Formula, Case, Functional, Remark, Result
amorphous HfO2 with 6.7 OH groups/nm², "surface Hf atom (bonded to 6 O, and to O of the adsorbate; 3.2 Å below the adsorbate-free surface's top heavy atom) beside intact adsorbed acetic acid, coverage 0.84 per nm²", r2SCAN+rVV10, "one small patch, and a learned potential made the glass", distance from Hf to its nearest bonded O neighbour 2.01 Å; Hf-O bond length (max) 2.25 Å; Hf(surface)-O(adsorbate) bond distance 2.34 Å
polar orthorhombic (Pca21) HfO2 with Sn on 6.25% of the cation sites, "(111) film at -2% biaxial strain, one quasi-random Hf30Sn2O64 cell, single domain, axis 1 the long one and 3 along the polarization as counted from fluorite", LDA, not checked against measurements, piezoelectric coefficient e33 -1.93 C m⁻²; piezoelectric coefficient e31 -1.13 C m⁻²; piezoelectric coefficient e32 -1.46 C m⁻²; piezoelectric coefficient e15 -0.10 C m⁻²; piezoelectric coefficient e24 0.69 C m⁻²
adsorbate-free Ir (111) facet, "Zn atom (bonded to 3 Ir of the surface) of the adsorbed product of the step ZnEt* → Zn* + Et* (earlier: ZnEt2 dissociates at its bond to Et), coverage 0.98 per nm²", r2SCAN ΔSCF on r2SCAN+rVV10 geometries, "its lab check passed, but had no case like this; its calibration, in a metal, may not carry over; the product may have lower forms", binding energy E_b of the zinc 2p3/2 level with respect to the Fermi energy after calibration to one experimental line 1021.06 eV
P21/c monoclinic phase of HfO2 with La dopants on 12.5% of cation sites and Ta co-dopants on 12.5%, "stress-free, one quasi-random Hf24La4Ta4O64 cell", r2SCAN+rVV10, -, average Z*_Born(La) 4.29 e; average Z*_Born(Hf) 5.20 e; average Z*_Born(Ta) 6.23 e; average Z*_Born(O) -2.61 e
AlN(0001) with a 3:4 ratio of adsorbed F to top-layer Al, "Cl atom (bonded to Al of the surface; accepting an H bond from F) of reacted HCl (split into Cl (on Al) and H (on F)), coverage 1.00 per nm²", r2SCAN ΔSCF on r2SCAN+rVV10 geometries, "its lab check passed, but had no case like this; the slab has an unscreened polarization field; the slab's own field lowers the top's lines by roughly 0.55 eV against the substrate's; other products may be lower", Cl 2p3/2 core-electron binding energy (CEBE) from the adsorbate-free substrate's vacuum level on a scale anchored to one measured line 205.67 eV
amorphous Si3N4 with surface densities of 4.3 NH2 and 4.3 NH per nm², "reaction [C6H5O]* + MoO2Cl2 → Cl* + [C6H5O]MoO2Cl at a full inhibitor layer of phenol (bound by phenol → C6H5O* + H*; 1.7 per nm²), less one molecule per cell,, 1.16 nm² cell, gas at 10 Pa", transition-state theory on optB88-vdW//r2SCAN+rVV10, not checked against measurements; its edge-sharing tetrahedra may be unusually reactive; one patch of a glass that a learned potential made; the slab has a lower form; with estimated vibrations, log10(k/s⁻¹) from the adsorbed state at 400 °C -2.0
amorphous Zn2SiO4 with one added Mo atom, "charge +4, Fermi level at mid-gap, mean over cells' lowest sites", PBEsol on r2SCAN geometries, not checked against measurements; a learned potential made the glass, formation energy with μ_Mo = E(bulk Mo) 0.63 eV; dissolution energy with respect to a free Mo atom -6.48 eV
gaseous ScCl3(C2H4), name: trichloro(ethylene)scandium, ωB97M-V//ωB97X-D3(BJ), not checked against measurements, vertical IP 11.17 eV; AIE (cation rearranges) 10.26 eV; electron affinity at the fixed neutral geometry 1.09 eV; AEA 1.94 eV; anion vertical electron detachment energy (VEDE) 2.75 eV